When a bilayer of α-In2Se3 (fourfold side down) on α-In2Se3 (fourfold side up) in AcBbA AbBcA stacking (sites lettered from the bottom, anions in capitals) is calculated with optB86b-vdW (remark: not checked against measurements; a layer's own planes slip at some shifts, so it may keep its form only by symmetry; sensitive to the choice of valence shells), the ΔE relative to AcBbA BcCaB stacking is 97.26 meV per unit cell and the interlayer spacing d (between the facing atomic planes) is 3.810 Å.